r2SCAN meta-GGA gives the (001) face of In8Sc7YSe16 (space group #12) a surface energy of 0.10 J/m².

r2SCAN meta-GGA predicts that the (101) face of Sn16Cd7Be8CaP32 (space group #81) has a surface energy of 0.81 J/m².